r2SCAN+rVV10 gives Hf3Te5 (C2/m) a density of 8.43 g/cm³, an energy above competing phases of 22 meV/atom, a cohesive energy of 4.99 eV/atom and a states at Fermi level of 0.46 per eV per atom.

r²SCAN predicts that B2Ir3Sc (No. 191) has a density of 13.85 g/cm³, an energy above competing phases of 57 meV/atom, a cohesive energy of 6.98 eV/atom and a states at Fermi level of 0.15 per eV per atom.

r²SCAN predicts that BaGa2GeTe5 (No. 5) has a density of 5.26 g/cm³, an energy above competing phases of 216 meV/atom, a cohesive energy of 3.09 eV/atom and a states at Fermi level of 0.02 per eV per atom.

r2SCAN+rVV10 predicts that CdLaLiO6Te (No. 146) has a density of 6.70 g/cm³, an energy above competing phases of 29 meV/atom and a cohesive energy of 4.82 eV/atom.